According to DFT-r2SCAN, Cu2Co2TiSnSe8 (C2/m) (remark: doubtful: the cell and its end members may not have kept one structure) has a ΔE_mix vs. Imma CuCoSnSe4 and Imma CuCoTiSe4 of 9.944 meV/atom.